Simulation summary

At the DD-PBE0 on HSE06 geometries level, the Y_Hf–F_O center in polar orthorhombic HfO2 (space group Pca2_1, orthorhombic) (charge -1, spin 1/2, on the O site with 3 Hf at a mean 2.10 Å, about C1 symmetry, nucleus: O with 4 Hf at 2.12 to 2.21 Å, 2.13 Å from the atom with the most spin) (remark: this charge is never the stable one; the electron may be partly the host's own) shows an isotropic ¹⁷O hyperfine coupling a of -10.2 MHz, an axial ¹⁷O hyperfine coupling b (A∥ = a + 2b) of -7.42 MHz, a quadrupole coupling eQVzz/h of ¹⁷O of 0.84 MHz and a net spin on the atom (in its Voronoi cell) of 0.096 electrons.